DFT-PBEsol predicts that a substitutional magnesium impurity at the thallium site in TlCl [No. 225] (substituted fraction x = 1/16) has a theoretical widest gap near the Fermi level of 2.085 eV and a theoretical gap between filled and empty levels of 0.000 eV. In the lab, undoped TlCl (cubic, Pm-3m) shows a band gap of 3.2 eV.
DFT-HSE06 gives the HfTa2Nb2 (11-20) surface [No. 166] (11.7 Å thick film) a theoretical band gap of 0.00 eV.
DFT (LDA) gives a sheet of Hf3S2Se3Te [Cm] (2 layers) (remark: doubtful) an electron affinity of 5.19 eV.
DFT-PBEsol gives a neutral Ag-on-Y antisite (site 2 of 2) in Y3AgGa12 [P4/mmm] (32-atom cell, from the pure elements) a formation energy of 2.86 eV.
DFT-HSE06 gives the (100) surface of CdHg4Se4Te [I-4m2] (4.4 Å film) a theoretical smallest direct gap of 1.836 eV.
DFT-PBEsol gives the Al3B2As5 (11-20) surface [No. 160] (5.6 Å thick film) (remark: doubtful: the cell isn't fully relaxed) a surface energy of 0.58 J/m².
SOGGA gives a neutral vacancy on the germanium sublattice in Ag3GeS4 [No. 31] (supercell size: 32 atoms) a density of states within about 0.4 eV of the Fermi level of 0.462 states/eV per atom.
DFT (LDA) predicts that a substitutional palladium impurity at the gold site in LiAuP2 [No. 9] (substituted fraction x = 1/10) (remark: doubtful: it includes the strain energy of another functional's geometry) has a substitution energy of 0.18 eV.
DFT-HSE06 predicts that YScPd2Ga2 [No. 164] (remark: doubtful: it includes the strain energy of another functional's geometry) has a formation energy of -1.01 eV per atom.
DFT-r2SCAN gives In2Ga2Al3N7 [No. 8] a density of 5.410 g/cm³, a mean distance to the nearest neighbour of 1.931 Å, a lattice constant a of 23.23 Å, a lattice constant b of 3.224 Å, a lattice constant c of 4.582 Å and a β of the conventional cell of 101.4 °.
DFT-HSE06 predicts that Pb3SnSSe3 [No. 8] has a theoretical smallest direct gap of 0.637 eV.
MS-B86bl predicts that a neutral Mo-on-Hf antisite (site 2 of 2) in Hf2Ta5MoC6 [P1] (28-atom cell) has a density of states within about 0.4 eV of the Fermi level of 0.344 states/eV per atom.
DFT-HSE06 predicts that a substitutional vanadium impurity at the titanium site in Zr2TiC3 [No. 139] (substituted fraction x = 1/5) has a density of states within about 0.4 eV of the Fermi level of 0.134 states/eV per atom.
PET-OMat-S (machine-learned potential) predicts that the Fe3Al (0001) surface [No. 194] (10.3 Å thick film) has a surface energy of 2.01 J/m².
mBEEF gives Ca2In8Ga [P4/mmm] a density of states within about 0.4 eV of the Fermi level of 0.437 states/eV per atom.
HISS gives the LaPdIn4 (110) surface [No. 63] (13.2 Å thick film) a work function of 3.67 eV.
DFT-HSE06 predicts that Zn substituting for Pd in L12 TiPd3 [Pm-3m] (1 in 24) has a substitution energy of 1.37 eV.
EAM (force field) predicts that Co2Al3 [No. 166] (remark: doubtful: it relaxed to a cell whose proportions differ from the given one's by over 8%; without LO-TO splitting) has a highest zone-center phonon frequency of 303 cm⁻¹.
LAK gives neutral antisite iron on the cobalt sublattice in B2 CoFe (supercell size: 32 atoms, chemical potential limit: Fe-rich) (remark: doubtful: it includes the strain energy of another functional's geometry) a formation energy of -0.07 eV.
PBEsol+DMFT predicts that Ni4Au2Ag3 [No. 12] has a largest lasting moment of a d shell in the paramagnet of 0.466 μB, a largest instantaneous moment of a d shell of 1.010 μB and a mass enhancement of the quasiparticles of 2.942.
PET-OMAD-S (machine-learned potential) gives W4MoC5 [No. 187] a bulk modulus of 359 GPa.
DFT-HSE06 gives Cu substituting for Ni (site 1 of 2) in CaNi4O8 [R-3m] (1 in 8) a net spin moment of the cell of 5 μB and a largest spin moment on one atom of 1.728 μB.
DFT-PBEsol gives Y2Se3 [No. 15] a hole mass (harmonic mean over directions) of 0.385 m_e, a shear modulus (Hill average) of 28.65 GPa, a Young's modulus (Hill average) of 71.60 GPa, a Poisson's ratio (Hill average) of 0.250 and a longitudinal speed of sound in a polycrystal of 4.155 km/s.
DFT-r2SCAN predicts that Sr2MnAsO6 [No. 87] has a largest spin moment on one atom of 3.414 μB.
GAM gives the V3Zn3Al (0001) surface [No. 176] (10.9 Å thick film) a work function of 4.34 eV.
DFT-PBEsol gives the (110) surface of ScBiSe [P4/nmm] (10.8 Å film) a density of states within about 0.2 eV of the Fermi level of 0.446 states/eV per atom.
SOGGA gives a (10-10) thin film of Cu5Al (t_film ≈ 8 Å, surface ∥ parent {11-20}_hex, Co replacing the outermost Cu) a density of states within about 0.2 eV of the Fermi level of 0.915 states/eV per atom, a spin polarisation near the Fermi level of -62.08 % and a largest spin moment on one atom of 1.573 μB.
DFT-PBEsol gives neutral antisite phosphorus on the indium sublattice in InAl4PAs4 [No. 44] (supercell size: 50 atoms) a theoretical widest gap near the Fermi level of 0.661 eV and a theoretical gap between filled and empty levels of 0.228 eV.
PET-OMAD-S (machine-learned potential) predicts that Hf2NbAl [No. 63] has a volume of 18.9 Å³ per atom.
DFT-HSE06 predicts that a neutral vacancy on the oxygen sublattice (site 3 of 3) in Li5NbO5 [No. 15] (44-atom cell, chemical potentials of the pure elements) (remark: doubtful: it includes the strain energy of another functional's geometry) has a formation energy of 6.27 eV.
r2SCAN+SOC predicts that VSi2 [I4/mmm] has a density of states within about 0.4 eV of the Fermi level of 0.401 states/eV per atom.
DFT-r2SCAN predicts that a substitutional tantalum impurity at the yttrium site in YIr2Si2 [No. 67] (substituted fraction x = 1/6) has a density of states within about 0.4 eV of the Fermi level of 0.402 states/eV per atom.